First-principles data

Se6TiZr (space group #6) was studied in r2SCAN+rVV10 (remark: doubtful: it includes the strain energy of another functional's geometry), where its mixing energy relative to ZrSe3 and TiSe3 in the P21/m structure equals 12.08 meV atom⁻¹.